Crystal & Space group & Method & Conduction-band deformation potential [eV] \\
\hline
Zn8TeSe7 & F-43m & strained cells' levels (r2SCAN, without spin-orbit coupling) & 5.8 \\